HSE06@PBE predicts that a nanosheet of Sb₂OTe₂ (+0.75% biaxial strain in its plane) has an electron affinity χ of 3.49 eV. WC+SOC predicts that rhodium monotelluride (RhTe) (#225) has an average DOS within approximately ±0.2 eV of the Fermi level of 0.742 states/eV per atom. WC predicts that KGaHg₂ intermetallic (#216) (remark: without LO-TO splitting) has a highest optical phonon frequency at Γ of 161 cm-1. DFT (PBE) gives Sn₂CdS₃ (tin cadmium sulfide) (#164) a lowest optical phonon frequency at Γ (imaginary shown as negative) of 40.15 cm-1. DFT (PBEsol) predicts that zuktamrurite (iron diphosphide) has an atomic volume of 12.3 Å³/atom. DFT (PBE) predicts that GeSi2N4 (Pm) (+1% biaxial strain in the (001) plane) (remark: doubtful) has a ΔE vs. the undeformed cell of 2.471 meV atom⁻¹. HSE06@PBE predicts that In₂SeS (#187) (+1.6% biaxial strain in the (0001) plane, other dimensions held) has a theoretical bandgap of 0.95 eV. DFT (PBEsol) predicts that GaAl₂N₃ (gallium aluminum nitride) (#156) (+0.75% biaxial strain in the (10-10) plane) has a lattice constant c of 7.708 angstrom, a calculated density of 4.212 g/cm3, a mean NN distance of 1.908 angstrom, a minimum first-shell coordination distance d_min of N of 1.897 angstrom, a largest N–ligand distance in the first coordination shell of 1.965 angstrom and an ε⊥ (normal to the (101̄0) plane) of -0.466 %. DFT (r2SCAN) predicts that VNb2TaO8 (Cmm2) has a largest V–ligand distance in the first coordination shell of 2.095 angstrom. GLLB-SC gives NaMgBO₃ (#15) (+1% uniaxial strain along [100]) an electron band mass of 0.52 mₑ. DFT (PBE) predicts that MgHgS₂ (magnesium mercury sulfide) (#160) has an electron band mass of 0.11 mₑ. DFT (PBE) predicts that WC-type niobium nitride (#187) (+1.5% biaxial strain in the (11-20) plane) has a lowest optical phonon frequency at Γ (imaginary shown as negative) of 482.8 cm-1.